Calculated properties

Calculations on ordered InSe0.5S0.5 (R3m) with HSE06@PBE yield a computed widest gap near the Fermi level of 1.124 eV and a computed gap between filled and empty levels of 1.124 eV.